Calculated properties

TiCoGe2 (space group P4/nmm), (100) facet, film thickness 7.4 Å | r2SCAN+rVV10 | workfunction 4.48 eV
Zr8C3N2 (space group C2/m), (110) facet, film thickness 11.1 Å | DFT (r2SCAN) | workfunction 3.15 eV
Hf4C3 (space group R-3m), (11-20) surface, 8.2 Å film | hybrid DFT (HSE06) | workfunction 3.30 eV
La6AuAg2 (space group P-3m1), (10-11) facet, film thickness 8.5 Å | DFT (LDA) | workfunction 2.89 eV
Zr3VIn2C2 (space group P3m1), (11-20) facet, film thickness 8.1 Å | DFT (LDA) | workfunction 3.54 eV
Hf2Au3, film, in (110) orientation,, approximately 7 Å thick, with Cu on the outermost Au sites | DFT (r2SCAN) (remark: doubtful) | workfunction 4.14 eV
Bi2Sb2Te3 (space group R-3m), (11-20) facet, film thickness 6.6 Å | hybrid DFT (HSE06) (remark: doubtful) | workfunction 4.61 eV
La4RuIr (space group Cmmm), (010) facet, film thickness 14.2 Å | DFT-PBEsol | workfunction 2.76 eV
TaSn2 (space group Fddd), (100) surface, 4.2 Å film | DFT-PBEsol | workfunction 4.16 eV
Au2Ag3 (space group Fdd2), (010) surface, 10.5 Å film | DFT (r2SCAN) (remark: doubtful: a label or description may not fit the structure that was computed) | workfunction 4.28 eV
ZrNi5B2 (space group Immm), (100) facet, film thickness 8.4 Å | DFT (r2SCAN) | workfunction 4.43 eV
rock-salt InAs (space group Fm-3m), (110) facet, film thickness 4.0 Å | DFT (r2SCAN) | workfunction 4.69 eV [measured: InAs (F-43m): work function 4.9 eV (single crystal, (110) face, n-type)]
La3Zn2Al (space group P4/mmm), (110) facet, film thickness 10.4 Å | BEEF-vdW | workfunction 3.13 eV
Cr (space group Pm-3n), (111) surface, 5.5 Å film | DFT (r2SCAN) | workfunction 3.96 eV [measured: Cr (Im-3m): work function 4.4 eV (Richardson-Dushman fit, thermionic emission)]
MgZrIrAl (space group F-43m), (110) surface, 11.3 Å film | DFT (r2SCAN) | workfunction 3.79 eV
TiNb3C2P2 (space group P3m1), (11-20) surface, 8.1 Å film | HSE12s | workfunction 4.05 eV